Simulation summary

* alpha-quartz silica (P3221, #154), H_i-S_O complex, charge 0, spin 1/2, about C1 symmetry, nucleus: O with 2 Si at 1.61 Å, 2.55 Å from the atom with the most spin: r²SCAN on HSE06 geometries (remark: this charge is never the stable one) quadrupole coupling eQVzz/h of ¹⁷O -5.22 MHz, net spin on the atom (in its Voronoi cell) 0.016 electrons
* protolysis reaction In(CH3)3(g) + HN(CH3)2(g) → In(N(CH3)2)(CH3)2(g) + CH4(g): transition-state theory with Eckart tunneling on PBE0-D3(BJ)//ωB97X-D3(BJ) (remark: the same calculation in ωB97M-V missed its lab check on rates) log10 of the rate constant in cm³ molecule⁻¹ s⁻¹ (100 °C, high-pressure limit) -21.9, log10 of the rate constant in cm³ molecule⁻¹ s⁻¹ (200 °C, high-pressure limit) -20.6, log10 of the rate constant in cm³ molecule⁻¹ s⁻¹ (300 °C, high-pressure limit) -19.6, log10 of the rate constant in cm³ molecule⁻¹ s⁻¹ (400 °C, high-pressure limit) -18.9
* Si self-diffusion along the Σ5 (310)[001] symmetric tilt grain boundary in diamond-cubic Si, charge 0: DFT (r2SCAN) (remark: not checked against measurements; not relaxed in its magnetic state; a lower path may exist) activation energy in the easiest direction minus the bulk's -1.05 eV
* amorphous In-Ga-Zn oxide (In:Ga:Zn = 3:1:1), In atom (bonded to 5 O and 1 H; to 5 O without the defect; 1.98 Å from the defect) at interstitial H (charge -1; as H on metal; nearest metals Zn at 1.6 Å, In at 2.0 Å, In at 2.7 Å, Ga at 3.1 Å and In at 3.4 Å): DFT (r2SCAN) (remark: such values missed their lab check, which had only other elements; a learned potential made the glass; usually not the lowest form at this charge) quadrupole coupling C_Q of ¹¹⁵In -180 MHz, field-gradient asymmetry η 0.89
* InAs(001)-β2(2×4), clean, reaction HCl(g) → Cl* + H* (dissociative adsorption) at the two atoms of one dimer (bare As and bare As), the dimer is a top one, 2.96 nm² cell: HSE06-D3(BJ)//r²SCAN+rVV10 (remark: r2SCAN+rVV10 missed its lab check on barriers) activation barrier (from the adsorbed state) 1.11 eV, transition-state energy (relative to the separated reactants) 0.73 eV, reverse barrier 0.22 eV
* SiMe4 adsorbed on bare MgO(100), coverage 0.71 per nm², intact: rev-vdW-DF2//r²SCAN+rVV10 (remark: not checked against measurements) adsorption energy (negative if bound) -0.32 eV
* interstitial H near the interface of Al2O3 on Ge(001), 0.9 Å into the amorphous Al2O3 from interface 1, the upper (001) face of Ge against Al2O3, bonded to 1 O at charge +1, bonded to 1 O at charge -1: hybrid DFT (HSE06) (remark: one site in one model; includes a wider rearrangement of the stack; the H stays a proton, with its electrons on the stack's own atoms; this method missed its lab check) effective correlation energy U (charge 0) -0.61 eV
* HfO2 (Pca21), Zr on Hf's site next to Zr on Hf's site, charge -1, spin 1/2, about C1 symmetry: PBEsol on HSE06 geometries (remark: the electron may be partly the host's own) net spin on all the Hf atoms 0.15 electrons, net spin on all the O atoms 0.32 electrons, net spin on all the Zr atoms 0.53 electrons
* the aqueous cleavage of the Si-N bond of Si(NHSiH3)2(NH2)-NHSiH3 (a cluster model of silicon nitride) by water (helped by NH3), 3 further explicit waters, etchant at 1 mol/L, associative path: ωB97M-V/SMD//B3LYP-D4 (remark: this method missed its lab check; in ωB97M-V/SMD it lies below a neighboring minimum, so is no barrier from that side) Gibbs energy of the fourth transition state relative to the separated reactants (H transfer, 25 °C) 57.8 kJ/mol
* P-4m2 Si3Ge with 1.9×10²⁰ In atoms/cm³ occupying 0.521% of the Si positions, ordered alloy, periodic array of neutral dopants, site beside 2 Si and 2 Ge, at the undoped r2SCAN lattice, site symmetry mm2: DFT (r2SCAN) (remark: not checked against measurements; another form is close in energy, and other methods may prefer it) lattice strain along c if the cell were freed 0.082 %, lattice strain perpendicular to c if the cell were freed 0.069 %, linear lattice strain per dopant density 3.88 Å³, calculated change in the band gap from the dopants' lattice strain alone 0.004 eV
* MoCl5 on clean β-Si3N4(0001), coverage 0.67 per nm², reacted: split into MoCl3 (on N and Si) and 2 × Cl (on Si), 2 Mo-Cl bonds opened: HSE06-D3//r²SCAN+rVV10 (remark: not checked against measurements; the surface is metastable, as it has a lower form; other products may be lower) reactive adsorption energy from the gas (negative if exothermic) -8.36 eV
* Os (osmium) (P63/mmc, #194), freestanding 0.65 nm thick membrane with (0001) surface orientation, made, 3 atomic layers, with 7.7 N atoms/nm² adsorbed in an ordered layer on the top face, 300 K, current along [11-20]: PBEsol + non-self-consistent spin-orbit coupling on rescaled r²SCAN geometries (remark: not checked against measurements) ballistic conductance per width (Fermi level shifted by -0.2 eV) 8.18 G₀/nm, ballistic conductance per width (Fermi level shifted by -0.1 eV) 8.61 G₀/nm, ballistic conductance per width (Fermi level shifted by +0.1 eV) 8.81 G₀/nm, ballistic conductance per width (Fermi level shifted by +0.2 eV) 8.66 G₀/nm